Simulation summary

Q: What does DFT-HSE06 give for AgVO3 [R3c]?
A: The calculated band gap is 2.90 eV.

Task: estimate the a learned potential, quasi-harmonic to first order, on a structure that the potential relaxed and DFT didn't result for ordered Ta0.5Nb0.5N [P-6m2].
Answer: thermal expansion along c at 300 K by a learned potential 3.4 10⁻⁶/K

Task: estimate the DFT-HSE06 result for La4BiHO3Te [Pmm2].
Answer: volume 22.1 Å³ per atom

Q: What does Boltzmann equation in r²SCAN give for CuBe2BS4 [Pmn21] (temperature: 300)?
A: The mean lattice thermal conductivity in r2SCAN at 300 K is 17.8 W/(m K), the lattice thermal conductivity in its worst direction at 300 K by the Boltzmann equation in r2SCAN is 16.08 W/(m K), the ratio of the best direction's lattice thermal conductivity to the worst's at 300 K by the Boltzmann equation in r2SCAN is 1.22, the mean width of the phonons, as a share of their frequency, at 300 K by the Boltzmann equation in r2SCAN is 0.84 % and the share of the lattice thermal conductivity that is tunnelling between modes at 300 K by the Boltzmann equation in r2SCAN is 1.30 %.

Q: What does r²SCAN+rVV10 give for the (0001) surface of Tl2Se [R-3m]?
A: The surface energy is 0.19 J/m².

Task: estimate the DFT-r2SCAN result for CoNi4 [I4/m].
Answer: density 9.25 g/cm³, energy above competing phases 18 meV/atom, cohesive energy 4.66 eV/atom and states at Fermi level 1.21 per eV per atom

Task: estimate the DFT-r2SCAN result for SrLaFeMoO6 [P2_1].
Answer: volume 12.4 Å³ per atom

Task: estimate the DFT-r2SCAN result for RaAu [Pnma].
Answer: bulk modulus 31 GPa